DFT results

[DFT-r2SCAN] Zr3Ti3N (Fd-3m): number of electrons in occupied 4d states per Zr atom = 2.9, DOS-weighted average of E − E_F over occupied Zr 4d states = -1.61 eV, number of electrons in occupied 3d states per Ti atom = 2.9, DOS-weighted average of E − E_F over occupied Ti 3d states = -0.99 eV, number of electrons in occupied 2p states per N atom = 4.1, DOS-weighted average of E − E_F over occupied N 2p states = -4.27 eV
[DFT-r2SCAN] Zr3Rh (P4/mmm): number of electrons in occupied 4d states per Zr atom = 3.0, DOS-weighted average of E − E_F over occupied Zr 4d states = -1.64 eV, number of electrons in occupied 4d states per Rh atom = 8.3, DOS-weighted average of E − E_F over occupied Rh 4d states = -3.00 eV
[r²SCAN+rVV10] europium oxyiodide (P4/nmm, tetragonal): number of electrons in occupied 5p states per I atom = 5.2, DOS-weighted average of E − E_F over occupied I 5p states = -1.43 eV
[r²SCAN+rVV10] Ba3AgAs4 (Immm, orthorhombic): number of electrons in occupied 4p states per As atom = 4.3, DOS-weighted average of E − E_F over occupied As 4p states = -2.30 eV